DFT results

Formula, Space group, Method, Modulus of elasticity in shear [GPa], Young's modulus of elasticity [GPa], Poisson's ratio (μ), Calculated density [g/cm^3], Bulk modulus under hydrostatic loading [GPa], Universal anisotropy, experiment
Zr2V3Pt, P63/mmc, r²SCAN, 70.0, 183, 0.31, 8.81, 155, 0.13, -
La2AgIn2, C2/m, r²SCAN, 23.6, 61.9, 0.31, 7.02, 53.4, 0.25, -
Dy3Ni6Ga2, Im-3m, r²SCAN, 57.3, 147, 0.28, 9.49, 112, 0.32, -
Rb2Pt(IO3)6, R-3, r²SCAN, 21.2, 50.9, 0.20, 5.42, 27.8, 0.22, -
Dy3GaS6, Cmc21, r²SCAN, 33.7, 87.4, 0.30, 5.47, 71.0, 0.45, "density = 5.58 g/cm³ (orthorhombic, X-ray density)"
TiTeSe, P3m1, r²SCAN+rVV10, 21.6, 53.2, 0.23, 5.68, 29.3, 1.9, "TiTeSe (CdI2 type, P-3m1): density = 5.79 g/cm³ (X-ray diffraction)"
Ca4Ag2ZnGa, R-3m, r²SCAN, 25.0, 62.1, 0.24, 4.30, 40.4, 0.44, -
C12H18Dy2N2NiO20, P-1, r²SCAN+U+rVV10, 8.9, 23.8, 0.34, 2.59, 19.8, 4.5, -